DFT results

* gas-phase dissociative ionization e⁻ + Zr(OMe)3(SMe) → Zr(OMe)2(SMe)⁺ + OCH3 + 2 e⁻: r2SCAN-D4//ωB97X-D3(BJ) (remark: not checked against measurements) thermochemical threshold energy at 0 K 10.66 eV
* the gas-phase dissociative ionization e⁻ + In(allyl)3 → In(allyl)2 + allyl⁺ + 2 e⁻: r2SCAN-D4//ωB97X-D3(BJ) (remark: not checked against measurements) thermochemical threshold energy at 0 K 9.82 eV
* the gas-phase ion-pair formation e⁻ + CH2FCl → CH2F⁺ + Cl⁻ + e⁻: r2SCAN-D4//ωB97X-D3(BJ) (remark: not checked against measurements) thermochemical threshold energy at 0 K 9.16 eV
* gas-phase EI fragmentation TiCl3(NSi2H6) + e⁻ → [TiCl2(NSi2H6)]⁺ (rearrangement ion) + Cl + 2e⁻: ωB97M-V//ωB97X-D3(BJ) (remark: not checked against measurements) thermochemical threshold energy at 0 K 11.36 eV
* BBrI⁺ formation from gas-phase BBr2I (e⁻ + BBr2I → BBrI⁺ + Br + 2e⁻): r2SCAN-D4//ωB97X-D3(BJ) (remark: not checked against measurements) thermochemical threshold energy at 0 K 11.15 eV
* the gas-phase dissociative electron attachment e⁻ + HCOOH → HCO + OH⁻, parent molecule: formic acid: B2GP-PLYP-D3(BJ)//ωB97X-D3(BJ) (remark: not checked against measurements) thermochemical threshold energy at 0 K 2.82 eV
* the gas-phase dissociative ionization e⁻ + AlBr3(thf) → AlBr2(thf)⁺ + Br + 2 e⁻, thf: tetrahydrofuran: PBE0-D3(BJ)//ωB97X-D3(BJ) (remark: not checked against measurements) thermochemical threshold energy at 0 K 10.19 eV
* gas-phase dissociative electron attachment e⁻ + SiCl2(OiPr) → SiCl(OiPr)⁻ + Cl: B2GP-PLYP-D3(BJ)//ωB97X-D3(BJ) (remark: not checked against measurements) thermochemical threshold energy at 0 K 2.30 eV
* gas-phase dissociative electron attachment e⁻ + Al(nBu)Cl2 → AlCl2 + nBu⁻: CCSD(T)//ωB97X-D3(BJ) (remark: not checked against measurements) thermochemical threshold energy at 0 K 3.43 eV
* dissociative electron attachment to gas-phase SnCl3(OSiH3) yielding SnCl2(OSiH3)⁻ + Cl: B2GP-PLYP-D3(BJ)//ωB97X-D3(BJ) (remark: not checked against measurements) thermochemical threshold energy at 0 K -0.54 eV
* CaI⁺ formation from gas-phase CaI2 (e⁻ + CaI2 → CaI⁺ + I + 2e⁻): r2SCAN-D4//ωB97X-D3(BJ) (remark: not checked against measurements) thermochemical threshold energy at 0 K 9.60 eV
* the gas-phase dissociative electron attachment e⁻ + HfCl4(NCMe) → HfCl3(NCMe)⁻ + Cl, NCMe: acetonitrile: B2GP-PLYP-D3(BJ)//ωB97X-D3(BJ) (remark: not checked against measurements) thermochemical threshold energy at 0 K 3.13 eV
* gas-phase DEA channel PH2(CH=CH2) + e⁻ → PH2⁻ + C2H3: PBE0-D3(BJ)//ωB97X-D3(BJ) (remark: not checked against measurements) thermochemical threshold energy at 0 K 2.22 eV
* gas-phase dissociative electron attachment e⁻ + GaMe2(StBu) → GaMe2 + StBu⁻: r2SCAN-D4//ωB97X-D3(BJ) (remark: not checked against measurements) thermochemical threshold energy at 0 K 1.56 eV
* gas-phase electron-impact dissociative ionization Ru(CO)(NH3) + e⁻ → NH3⁺ + Ru(CO) + 2e⁻: r2SCAN-D4//ωB97X-D3(BJ) (remark: not checked against measurements) thermochemical threshold energy at 0 K 11.18 eV
* gas-phase electron-impact dissociative ionization MgI(NH2) + e⁻ → NH2⁺ + MgI + 2e⁻: PBE0-D3(BJ)//ωB97X-D3(BJ) (remark: not checked against measurements) thermochemical threshold energy at 0 K 14.40 eV
* gas-phase ion-pair formation e⁻ + Si(nPr)F3 → Si(nPr)F2⁺ + F⁻ + e⁻: r2SCAN-D4//ωB97X-D3(BJ) (remark: not checked against measurements) thermochemical threshold energy at 0 K 10.82 eV
* gas-phase EI fragmentation pathway YO(OH) + e⁻ → [YO]⁺ + OH + 2e⁻: CCSD(T)//ωB97X-D3(BJ) (remark: not checked against measurements) thermochemical threshold energy at 0 K 10.67 eV
* the gas-phase dissociative electron attachment e⁻ + Ni(CO)2(NMe3) → Ni(CO)2⁻ + NMe3: r2SCAN-D4//ωB97X-D3(BJ) (remark: not checked against measurements; the double hybrid and the other functionals disagree) thermochemical threshold energy at 0 K 0.46 eV
* BH⁺ formation from gas-phase BH2 (e⁻ + BH2 → BH⁺ + H + 2e⁻): CCSD(T)//ωB97X-D3(BJ) (remark: not checked against measurements) thermochemical threshold energy at 0 K 13.18 eV
* the gas-phase dissociative ionization e⁻ + SnH2F2 → SnH2F + F⁺ + 2 e⁻: CCSD(T)//ωB97X-D3(BJ) (remark: not checked against measurements) thermochemical threshold energy at 0 K 22.45 eV
* capture of a free electron by vapor-phase Ti(NH2)4 with dissociation to Ti(NH2)3⁻ + NH2: CCSD(T)//ωB97X-D3(BJ) (remark: not checked against measurements; a ground state's spin is unsure) thermochemical threshold energy at 0 K 3.86 eV
* ClCO⁺ formation from gas-phase HCOCl (e⁻ + HCOCl → ClCO⁺ + H + 2e⁻): r2SCAN-D4//ωB97X-D3(BJ) (remark: not checked against measurements) thermochemical threshold energy at 0 K 12.20 eV
* the gas-phase dissociative electron attachment e⁻ + Hdmap → dmap⁻ + H, parent molecule: 1-dimethylamino-2-propanol, dmap: 1-dimethylamino-2-propoxyl radical: r2SCAN-D4//ωB97X-D3(BJ) (remark: not checked against measurements) thermochemical threshold energy at 0 K 2.47 eV
* the gas-phase ion-pair formation e⁻ + CCl3Br → CCl2Br⁺ + Cl⁻ + e⁻: r2SCAN-D4//ωB97X-D3(BJ) (remark: not checked against measurements) thermochemical threshold energy at 0 K 7.09 eV
* gas-phase dissociative electron attachment e⁻ + ZnMePh → ZnMe + Ph⁻: r2SCAN-D4//ωB97X-D3(BJ) (remark: not checked against measurements) thermochemical threshold energy at 0 K 2.44 eV
* gas-phase dissociative ionization e⁻ + SiH(NHtBu) → Si(NHtBu) + H⁺ + 2 e⁻: CCSD(T)//ωB97X-D3(BJ) (remark: not checked against measurements) thermochemical threshold energy at 0 K 16.82 eV
* gas-phase dissociative electron attachment e⁻ + AsH2Ph → AsHPh + H⁻: r2SCAN-D4//ωB97X-D3(BJ) (remark: not checked against measurements) thermochemical threshold energy at 0 K 2.16 eV
* gas-phase electron-impact dissociative ionization Nb(NH2)4 + e⁻ → NH2⁺ + Nb(NH2)3 + 2e⁻: ωB97M-V//ωB97X-D3(BJ) (remark: not checked against measurements) thermochemical threshold energy at 0 K 15.08 eV
* gas-phase reaction e + InI → In⁺ + I + 2e: r2SCAN-D4//ωB97X-D3(BJ) (remark: not checked against measurements) thermochemical threshold energy at 0 K 9.17 eV
* O⁻ production by DEA to gas-phase NbO(OH)3 with Nb(OH)3 as the neutral fragment: PBE0-D3(BJ)//ωB97X-D3(BJ) (remark: not checked against measurements; a ground state's spin is unsure) thermochemical threshold energy at 0 K 6.49 eV
* gas-phase ion-pair formation e⁻ + (SiH2O)3 → H5O3Si3⁺ (SMILES O1[SiH]O[SiH2]O[SiH2]1) + H⁻ + e⁻, parent molecule: cyclotrisiloxane: B2GP-PLYP-D3(BJ)//ωB97X-D3(BJ) (remark: not checked against measurements) thermochemical threshold energy at 0 K 10.11 eV